Computed values

Compound, Space group, System, Functional, Minimum optical phonon frequency ω_min at the Γ point (imaginary modes negative) [1/cm]
BaWSe4, I41/amd, -2% biaxial strain in the (001) plane, r2SCAN, -31.95